silicon dangling bond with two O back-bonds and one Si back-bond near the SiO2/Si(001) interface (model no. 2), 0.9 Å into the amorphous SiO2 from interface 1, total charge 0, reaction: Si• + H2 → Si-H + H; r²SCAN + harmonic transition-state theory (remark: one path at one site in one model; only H's modes are counted; no tunnelling; the same calculation in HSE06 missed its lab check); kinetic isotope effect on the forward rate, hydrogen over deuterium (at 125 °C) 3.4; kinetic isotope effect on the forward rate, hydrogen over deuterium (at 400 °C) 2.5
Si4O5N2/Si(001), Si dangling bond (backed by three Si, a model of the Pb1 centre) near the interface, 1.0 Å into the Si from interface 2, total charge 0, reaction: Si-H + H2O → Si-OH + H2; r²SCAN + harmonic transition-state theory (remark: one path at one site in one model; the bonds that change differ from those named; only H's modes are counted; no tunnelling; not checked against measurements); kinetic isotope effect on the forward rate, hydrogen over deuterium (at 125 °C) 4.2; kinetic isotope effect on the forward rate, hydrogen over deuterium (at 400 °C) 2.5
dangling bond on an As atom bonded to three Ga, near the HfO2–GaAs(110) interface, 1.2 Å into the GaAs from interface 2, the lower (110) face of GaAs against HfO2, total charge +1, reaction: As-H + H in a bond of the channel → bare As + H2; r²SCAN + harmonic transition-state theory (remark: one path at one site in one model; the bonds that change differ from those named; the H2 is bound to the site; a lower spin state wasn't relaxed; only H's modes are counted, with one too many at the saddle; no tunnelling; not checked against measurements); kinetic isotope effect on the forward rate, hydrogen over deuterium (at 125 °C) 1.5; kinetic isotope effect on the forward rate, hydrogen over deuterium (at 400 °C) 1.2
an O vacancy near the interface of amorphous ZrO2 on amorphous SiO2, 0.3 Å into the amorphous ZrO2 from interface 1, total charge +1, reaction: H in the O vacancy → the vacancy + H on a nearby anion; r²SCAN + harmonic transition-state theory (remark: one path at one site in one model; may include a change elsewhere in the stack; only H's modes are counted; no tunnelling; not checked against measurements); kinetic isotope effect on the forward rate, hydrogen over deuterium (at 125 °C) 2.1; kinetic isotope effect on the forward rate, hydrogen over deuterium (at 400 °C) 1.7
oxygen vacancy near the a-SiO2/β-Ga2O3(-201) interface, 1.0 Å into the β-Ga2O3 from interface 1, total charge +1, reaction: H in the O vacancy → the vacancy + H on a nearby anion; r²SCAN + harmonic transition-state theory (remark: one path at one site in one model; only H's modes are counted; no tunnelling; not checked against measurements); kinetic isotope effect on the forward rate, hydrogen over deuterium (at 125 °C) 2.3; kinetic isotope effect on the forward rate, hydrogen over deuterium (at 400 °C) 1.8; kinetic isotope effect on the reverse rate, hydrogen over deuterium (at 125 °C) 4.6; kinetic isotope effect on the reverse rate, hydrogen over deuterium (at 400 °C) 2.6
a Si dangling bond (backed by three Si) near the interface of HfO2 on Si(001), 0.7 Å into the Si from interface 2, the lower (001) face of Si against HfO2, total charge 0, reaction: Si-H → bare Si + H in a nearby bond; r²SCAN + harmonic transition-state theory (remark: one path at one site in one model; only H's modes are counted; no tunnelling; the same calculation in HSE06 missed its lab check); kinetic isotope effect on the forward rate, hydrogen over deuterium (at 125 °C) 1.6; kinetic isotope effect on the forward rate, hydrogen over deuterium (at 400 °C) 1.5
oxygen vacancy (V_O) close to the interface between amorphous Al2O3 and amorphous InGa3Zn2O8, 1.1 Å into the amorphous InGa3Zn2O8 from interface 1, total charge +1, reaction: H in the O vacancy → the vacancy + H on a nearby anion; r²SCAN + harmonic transition-state theory (remark: one path at one site in one model; only H's modes are counted; no tunnelling; not checked against measurements); kinetic isotope effect on the forward rate, hydrogen over deuterium (at 125 °C) 1.8; kinetic isotope effect on the forward rate, hydrogen over deuterium (at 400 °C) 1.6; kinetic isotope effect on the reverse rate, hydrogen over deuterium (at 125 °C) 4.9; kinetic isotope effect on the reverse rate, hydrogen over deuterium (at 400 °C) 2.7
SiO2 on Si0.75Ge0.25(110) pseudomorphic to Si, Si dangling bond (backed by three Si, a centre of the Pb family) near the interface, 0.7 Å into the Si0.75Ge0.25 from interface 2, total charge 0, reaction: Si• + H2 → Si-H + H; r²SCAN + harmonic transition-state theory (remark: one path at one site in one model; the released atom ends up bonded, not free; only H's modes are counted; no tunnelling; the same calculation in HSE06 missed its lab check); kinetic isotope effect on the forward rate, hydrogen over deuterium (at 125 °C) 5.1; kinetic isotope effect on the forward rate, hydrogen over deuterium (at 400 °C) 3.0; kinetic isotope effect on the reverse rate, hydrogen over deuterium (at 125 °C) 2.9; kinetic isotope effect on the reverse rate, hydrogen over deuterium (at 400 °C) 1.9
oxygen vacancy (V_O) close to the interface between amorphous HfO2 and amorphous In3GaZn2O8, 0.5 Å into the amorphous In3GaZn2O8 from interface 2, total charge +2, reaction: H in the O vacancy + H on a nearby anion → the vacancy + H2; r²SCAN + harmonic transition-state theory (remark: one path at one site in one model; only H's modes are counted, with one too many at the saddle; no tunnelling; not checked against measurements); kinetic isotope effect on the forward rate, hydrogen over deuterium (at 125 °C) 1.7; kinetic isotope effect on the forward rate, hydrogen over deuterium (at 400 °C) 1.3
defect-free O site near the all-amorphous interface of HfO2 on InGaZnO4, 5.6 Å into the amorphous HfO2 from interface 2, total charge +1, reaction: among the atoms of O-H, a step that breaks O-H and forms Zn-O, Hf-O, Hf-H and O-H; r²SCAN + harmonic transition-state theory (remark: one path at one site in one model; a more direct path may be much lower; only H's modes are counted; no tunnelling; not checked against measurements); kinetic isotope effect on the forward rate, hydrogen over deuterium (at 125 °C) 3.6; kinetic isotope effect on the forward rate, hydrogen over deuterium (at 400 °C) 2.3; kinetic isotope effect on the reverse rate, hydrogen over deuterium (at 125 °C) 3.3; kinetic isotope effect on the reverse rate, hydrogen over deuterium (at 400 °C) 2.2
regular O atom near the interface of HfO2/SiO2 on Si(001), 1.3 Å into the amorphous SiO2 from interface 1, the upper (001) face of Si against SiO2, total charge +1, reaction: H in a bond of the channel → H on the interface's O; r²SCAN + harmonic transition-state theory (remark: one path at one site in one model; the reactants have a lower arrangement; only H's modes are counted; no tunnelling; not checked against measurements); kinetic isotope effect on the forward rate, hydrogen over deuterium (at 125 °C) 2.2; kinetic isotope effect on the forward rate, hydrogen over deuterium (at 400 °C) 1.7
vacant O site near the boundary between HfO2/SiO2 and a Si0.75Ge0.25(001) layer constrained to the in-plane Si lattice constant, 1.2 Å into the amorphous SiO2 from interface 1, the upper (001) face of Si0.75Ge0.25 against SiO2, total charge +1, reaction: among the atoms of Si-H-Si, a step that breaks Si-H and forms O-H; r²SCAN + harmonic transition-state theory (remark: one path at one site in one model; a more direct path may be much lower; only H's modes are counted; no tunnelling; not checked against measurements); kinetic isotope effect on the forward rate, hydrogen over deuterium (at 125 °C) 2.4; kinetic isotope effect on the forward rate, hydrogen over deuterium (at 400 °C) 1.8
Si dangling bond with three Si back-bonds in the near-interface region of Si(001) covered by Al2O3, 0.9 Å into the Si from interface 1, the upper (001) face of Si against Al2O3, total charge 0, reaction: Si• + H2 → Si-H + H; r²SCAN + harmonic transition-state theory (remark: one path at one site in one model; the bonds that change differ from those named; the released atom ends up bonded, not free; only H's modes are counted; no tunnelling; the same calculation in HSE06 missed its lab check); kinetic isotope effect on the forward rate, hydrogen over deuterium (at 125 °C) 3.8; kinetic isotope effect on the forward rate, hydrogen over deuterium (at 400 °C) 2.6; kinetic isotope effect on the reverse rate, hydrogen over deuterium (at 125 °C) 3.9; kinetic isotope effect on the reverse rate, hydrogen over deuterium (at 400 °C) 2.3
oxygen vacancy (V_O) close to the interface between amorphous Al2O3 and amorphous InGaZn4O7, 1.0 Å into the amorphous InGaZn4O7 from interface 1, total charge +2, reaction: H in the O vacancy + H on a nearby anion → the vacancy + H2; r²SCAN + harmonic transition-state theory (remark: one path at one site in one model; only H's modes are counted; no tunnelling; not checked against measurements); kinetic isotope effect on the forward rate, hydrogen over deuterium (at 125 °C) 3.2; kinetic isotope effect on the forward rate, hydrogen over deuterium (at 400 °C) 2.1; kinetic isotope effect on the reverse rate, hydrogen over deuterium (at 125 °C) 1.6; kinetic isotope effect on the reverse rate, hydrogen over deuterium (at 400 °C) 1.8
defect-free O site near the all-amorphous interface of SiO2 on InGaZnO4, 1.3 Å into the amorphous InGaZnO4 from interface 1, total charge +1, reaction: O-H → H on another O, sought towards the channel's middle; r²SCAN + harmonic transition-state theory (remark: one path at one site in one model; may include a change elsewhere in the stack; only H's modes are counted; no tunnelling; not checked against measurements); kinetic isotope effect on the forward rate, hydrogen over deuterium (at 125 °C) 3.3; kinetic isotope effect on the forward rate, hydrogen over deuterium (at 400 °C) 2.2; kinetic isotope effect on the reverse rate, hydrogen over deuterium (at 125 °C) 3.2; kinetic isotope effect on the reverse rate, hydrogen over deuterium (at 400 °C) 2.1
regular Si-N bond near the interface of Si2N2O on Si(001), 2.2 Å into the amorphous Si2N2O from interface 1, total charge 0, reaction: Si-N + H2 → Si-H + H-N; r²SCAN + harmonic transition-state theory (remark: one path at one site in one model; only H's modes are counted, with one too many at the saddle; no tunnelling; not checked against measurements); kinetic isotope effect on the forward rate, hydrogen over deuterium (at 125 °C) 0.8; kinetic isotope effect on the forward rate, hydrogen over deuterium (at 400 °C) 0.9; kinetic isotope effect on the reverse rate, hydrogen over deuterium (at 125 °C) 1.9; kinetic isotope effect on the reverse rate, hydrogen over deuterium (at 400 °C) 1.2
a Ga dangling bond (backed by two As and one O) near the interface of Al2O3 on cation-terminated In0.5Ga0.5As(001), 0.5 Å into the In0.5Ga0.5As from interface 2, the lower cation-terminated (001) face of In0.5Ga0.5As against Al2O3, total charge +1, reaction: Ga-H + H in a bond of the channel → bare Ga + H2; r²SCAN + harmonic transition-state theory (remark: one path at one site in one model; the bonds that change differ from those named; only H's modes are counted; no tunnelling; not checked against measurements); kinetic isotope effect on the forward rate, hydrogen over deuterium (at 125 °C) 1.7; kinetic isotope effect on the forward rate, hydrogen over deuterium (at 400 °C) 1.6; kinetic isotope effect on the reverse rate, hydrogen over deuterium (at 125 °C) 2.2; kinetic isotope effect on the reverse rate, hydrogen over deuterium (at 400 °C) 2.0
oxygen vacancy (V_O) close to the interface between amorphous HfO2 and amorphous In2O3, 0.6 Å into the amorphous In2O3 from interface 1, total charge +1, reaction: H in the O vacancy → the vacancy + H on a nearby anion; r²SCAN + harmonic transition-state theory (remark: one path at one site in one model; only H's modes are counted; no tunnelling; not checked against measurements); kinetic isotope effect on the forward rate, hydrogen over deuterium (at 125 °C) 2.0; kinetic isotope effect on the forward rate, hydrogen over deuterium (at 400 °C) 1.6
regular Al-O bond near the interface of Al2O3 on GaN(0001), 1.6 Å into the amorphous Al2O3 from interface 1, the Ga face, (0001), of GaN against Al2O3, total charge 0, reaction: among the atoms of Al-O + H2, a step that breaks Ga-O, O-Al and H-H and forms Ga-H and O-H; r²SCAN + harmonic transition-state theory (remark: one path at one site in one model; a more direct path may be much lower; only H's modes are counted; no tunnelling; not checked against measurements); kinetic isotope effect on the forward rate, hydrogen over deuterium (at 125 °C) 2.4; kinetic isotope effect on the forward rate, hydrogen over deuterium (at 400 °C) 2.1; kinetic isotope effect on the reverse rate, hydrogen over deuterium (at 125 °C) 2.2; kinetic isotope effect on the reverse rate, hydrogen over deuterium (at 400 °C) 1.7
a Ge dangling bond (backed by three Ge) near the interface of GeO2 on Ge(001), 1.5 Å into the Ge from interface 2, total charge +1, reaction: Ge-H → bare Ge + H in a nearby bond; r²SCAN + harmonic transition-state theory (remark: one path at one site in one model; a carrier stays in the bands, so the reacting atoms have another charge; only H's modes are counted; no tunnelling; not checked against measurements); kinetic isotope effect on the forward rate, hydrogen over deuterium (at 125 °C) 1.8; kinetic isotope effect on the forward rate, hydrogen over deuterium (at 400 °C) 1.6; kinetic isotope effect on the reverse rate, hydrogen over deuterium (at 125 °C) 1.5; kinetic isotope effect on the reverse rate, hydrogen over deuterium (at 400 °C) 1.4
regular network Hf-O bond near the interface of a-InGaZn4O7 with an a-HfO2 overlayer, 1.7 Å into the amorphous HfO2 from interface 2, total charge 0, reaction: Hf-O + H2 → Hf-H + H-O; r²SCAN + harmonic transition-state theory (remark: one path at one site in one model; only H's modes are counted, with one too many at the saddle; no tunnelling; not checked against measurements); kinetic isotope effect on the forward rate, hydrogen over deuterium (at 125 °C) 1.5; kinetic isotope effect on the forward rate, hydrogen over deuterium (at 400 °C) 1.3; kinetic isotope effect on the reverse rate, hydrogen over deuterium (at 125 °C) 2.2; kinetic isotope effect on the reverse rate, hydrogen over deuterium (at 400 °C) 1.5
C3≡Si• dangling bond near the SiO2/4H-SiC(11-20) interface, 0.8 Å into the 4H-SiC from interface 2, total charge +1, reaction: Si-H + H on an anion → bare Si + H2; r²SCAN + harmonic transition-state theory (remark: one path at one site in one model; the H2 is bound to the site; only H's modes are counted; no tunnelling; the same calculation in HSE06 missed its lab check); kinetic isotope effect on the forward rate, hydrogen over deuterium (at 125 °C) 3.3; kinetic isotope effect on the forward rate, hydrogen over deuterium (at 400 °C) 2.3; kinetic isotope effect on the reverse rate, hydrogen over deuterium (at 125 °C) 1.6; kinetic isotope effect on the reverse rate, hydrogen over deuterium (at 400 °C) 1.6
twofold-coordinated N with a dangling bond (bonded to two Si) near the Si3N4/Si(001) interface, 0.1 Å into the amorphous Si3N4 from interface 1, total charge 0, reaction: N• + H2 → N-H + H; r²SCAN + harmonic transition-state theory (remark: one path at one site in one model; the released atom ends up bonded, not free; a carrier stays in the bands, so the reacting atoms have another charge; only H's modes are counted; no tunnelling; not checked against measurements); kinetic isotope effect on the forward rate, hydrogen over deuterium (at 125 °C) 3.0; kinetic isotope effect on the forward rate, hydrogen over deuterium (at 400 °C) 2.4; kinetic isotope effect on the reverse rate, hydrogen over deuterium (at 125 °C) 5.9; kinetic isotope effect on the reverse rate, hydrogen over deuterium (at 400 °C) 3.0
defect-free O site near the all-amorphous interface of HfO2 on InGa3Zn2O8, 0.9 Å into the amorphous HfO2 from interface 2, total charge +1, reaction: O-H → H on another O, sought towards the channel's middle; r²SCAN + harmonic transition-state theory (remark: one path at one site in one model; the reactants have a lower arrangement; only H's modes are counted; no tunnelling; not checked against measurements); kinetic isotope effect on the forward rate, hydrogen over deuterium (at 125 °C) 3.7; kinetic isotope effect on the forward rate, hydrogen over deuterium (at 400 °C) 2.4
interfacial Ge dangling bond (Si₂Ge back-bonds) at SiO2 on unstrained Si0.25Ge0.75(001), 0.9 Å into the Si0.25Ge0.75 from interface 1, total charge +1, reaction: Ge-H + H on an anion → bare Ge + H2; r²SCAN + harmonic transition-state theory (remark: one path at one site in one model; the reactants have a lower arrangement; only H's modes are counted; no tunnelling; the same calculation in HSE06 missed its lab check); kinetic isotope effect on the forward rate, hydrogen over deuterium (at 125 °C) 3.5; kinetic isotope effect on the forward rate, hydrogen over deuterium (at 400 °C) 2.3
N3≡Si• dangling bond near the Si3N4/GaN polar-face interfaces, 1.0 Å into the amorphous Si3N4 from interface 2, the N face, (000-1), of GaN against Si3N4, total charge 0, reaction: Si-H + HF → Si-F + H2; r²SCAN + harmonic transition-state theory (remark: one path at one site in one model; only H's modes are counted; no tunnelling; not checked against measurements); kinetic isotope effect on the forward rate, hydrogen over deuterium (at 125 °C) 2.1; kinetic isotope effect on the forward rate, hydrogen over deuterium (at 400 °C) 1.7; kinetic isotope effect on the reverse rate, hydrogen over deuterium (at 125 °C) 2.1; kinetic isotope effect on the reverse rate, hydrogen over deuterium (at 400 °C) 2.0
regular O atom near the interface of amorphous Al2O3 on β-Ga2O3(-201), 2.6 Å into the amorphous Al2O3 from interface 2, total charge +1, reaction: O-H → H on another O, sought towards the channel's middle; r²SCAN + harmonic transition-state theory (remark: one path at one site in one model; only H's modes are counted, with one too many at the saddle; no tunnelling; not checked against measurements); kinetic isotope effect on the forward rate, hydrogen over deuterium (at 125 °C) 1.3; kinetic isotope effect on the forward rate, hydrogen over deuterium (at 400 °C) 1.2
defect-free O site near the all-amorphous interface of Al2O3 on In3GaZn2O8, 0.6 Å into the amorphous In3GaZn2O8 from interface 2, total charge +1, reaction: O-H → H on another O, sought towards the channel's middle; r²SCAN + harmonic transition-state theory (remark: one path at one site in one model; only H's modes are counted; no tunnelling; not checked against measurements); kinetic isotope effect on the forward rate, hydrogen over deuterium (at 125 °C) 3.4; kinetic isotope effect on the forward rate, hydrogen over deuterium (at 400 °C) 2.2; kinetic isotope effect on the reverse rate, hydrogen over deuterium (at 125 °C) 3.5; kinetic isotope effect on the reverse rate, hydrogen over deuterium (at 400 °C) 2.3
N vacancy in the near-interface region of Si3N4 on polar-face Al0.25Ga0.75N, 1.4 Å into the Al0.25Ga0.75N from interface 1, the metal face, (0001), of Al0.25Ga0.75N against Si3N4, total charge +2, reaction: H in the N vacancy → the vacancy + H on a nearby anion; r²SCAN + harmonic transition-state theory (remark: one path at one site in one model; only H's modes are counted; no tunnelling; not checked against measurements); kinetic isotope effect on the forward rate, hydrogen over deuterium (at 125 °C) 1.2; kinetic isotope effect on the forward rate, hydrogen over deuterium (at 400 °C) 1.3
oxygen vacancy (V_O) close to the interface between amorphous HfO2 and amorphous Al2O3, 0.1 Å into the amorphous Al2O3 from interface 1, total charge +1, reaction: H in the O vacancy → the vacancy + H on a nearby anion; r²SCAN + harmonic transition-state theory (remark: one path at one site in one model; only H's modes are counted, with one too many at the saddle; no tunnelling; not checked against measurements); kinetic isotope effect on the forward rate, hydrogen over deuterium (at 125 °C) 0.9; kinetic isotope effect on the forward rate, hydrogen over deuterium (at 400 °C) 0.9; kinetic isotope effect on the reverse rate, hydrogen over deuterium (at 125 °C) 2.1; kinetic isotope effect on the reverse rate, hydrogen over deuterium (at 400 °C) 1.5
regular Si-O bond near the interface of SiO2 on Si0.5Ge0.5(001) strained to Si, 0.6 Å into the Si0.5Ge0.5 from interface 1, total charge 0, reaction: Si-O + H2 → Si-H + H-O; r²SCAN + harmonic transition-state theory (remark: one path at one site in one model; the reactants have a lower arrangement; only H's modes are counted; no tunnelling; not checked against measurements); kinetic isotope effect on the forward rate, hydrogen over deuterium (at 125 °C) 2.0; kinetic isotope effect on the forward rate, hydrogen over deuterium (at 400 °C) 2.0
regular network In-O bond near the interface of a-InGaZnO4 with an a-Al2O3 overlayer, 3.3 Å into the amorphous InGaZnO4 from interface 2, total charge 0, reaction: In-O + NH3 → In-NH2 + H-O; r²SCAN + harmonic transition-state theory (remark: one path at one site in one model; only H's modes are counted; no tunnelling; not checked against measurements); kinetic isotope effect on the forward rate, hydrogen over deuterium (at 125 °C) 1.7; kinetic isotope effect on the forward rate, hydrogen over deuterium (at 400 °C) 1.5; kinetic isotope effect on the reverse rate, hydrogen over deuterium (at 125 °C) 1.2; kinetic isotope effect on the reverse rate, hydrogen over deuterium (at 400 °C) 1.2